Relaxed structures from a DFT study of a free-standing 1.19 nm diameter [0001] nanowire of Ni2Al3 (P-3m1); 40 atoms per repeat

They can include metastable forms, forms that only their symmetry keeps from distorting, and reference structures, such as a clean host or a free molecule. Many lattices were held, and may come from another functional.

A wire (24 Al and 16 Ni atoms), relaxed in PBEsol:
40
Lattice="4.8657 0 0 0 22.5 0 0 -11.25 19.4856" pbc="T F F"
Al 0.257 4.646 4.64
Al 3.136 2.656 5.733
Al 3.137 6.659 5.68
Ni 0.701 2.659 5.803
Ni 0.702 6.647 5.767
Al 1.728 8.626 6.816
Al 1.711 0.744 6.925
Al 1.724 4.664 6.896
Ni 4.13 4.65 6.868
Ni 4.163 8.557 6.87
Ni 4.145 0.802 6.958
Al 0 6.627 8.008
Al 4.609 10.533 8.039
Al 4.842 2.706 8.057
Ni 0.701 0.73 9.144
Ni 0.735 8.602 9.149
Al 3.136 0.668 9.176
Al 3.145 4.634 9.171
Ni 0.716 4.664 9.188
Al 3.142 8.57 9.152
Ni 4.13 2.648 10.336
Al 1.724 2.68 10.334
Al 1.72 6.616 10.315
Ni 4.15 6.586 10.298
Ni 4.164 10.52 10.342
Al 1.73 10.582 10.309
Al 0.257 0.717 11.447
Al 0.023 8.544 11.428
Al 0 4.623 11.478
Ni 0.721 10.448 12.527
Ni 0.702 2.693 12.616
Ni 0.735 6.6 12.618
Al 3.142 6.586 12.589
Al 3.155 10.506 12.561
Al 3.137 2.624 12.67
Ni 4.163 4.603 13.718
Ni 4.164 8.591 13.683
Al 1.728 4.591 13.805
Al 1.73 8.594 13.753
Al 4.609 6.604 14.846

A wire (24 Al and 16 Ni atoms), relaxed in r2SCAN:
40
Lattice="4.8657 0 0 0 22.5 0 0 -11.25 19.4856" pbc="T F F"
Al 0.241 4.645 4.655
Al 3.143 2.651 5.746
Al 3.142 6.661 5.693
Ni 0.708 2.657 5.799
Ni 0.705 6.639 5.769
Al 1.724 8.614 6.82
Al 1.715 0.741 6.924
Ni 4.129 4.645 6.877
Al 1.726 4.663 6.89
Ni 4.161 8.558 6.876
Ni 4.151 0.791 6.954
Al 0 6.626 8.01
Al 4.625 10.521 8.047
Al 4.857 2.701 8.055
Ni 0.708 0.725 9.145
Al 3.139 8.577 9.149
Al 3.143 0.676 9.167
Al 3.147 4.633 9.171
Ni 0.721 4.661 9.186
Ni 0.737 8.597 9.158
Al 1.726 2.673 10.337
Ni 4.129 2.653 10.328
Al 1.719 6.617 10.315
Ni 4.145 6.59 10.3
Ni 4.157 10.525 10.34
Al 1.723 10.574 10.319
Al 0.241 0.729 11.439
Al 0.009 8.549 11.431
Al 0 4.624 11.476
Ni 0.715 10.459 12.531
Ni 0.705 2.692 12.61
Ni 0.737 6.605 12.609
Al 3.139 6.587 12.596
Al 3.15 10.509 12.562
Al 3.142 2.636 12.666
Ni 4.161 4.61 13.716
Al 1.723 8.599 13.74
Ni 4.157 8.593 13.687
Al 1.724 4.589 13.793
Al 4.625 6.605 14.831
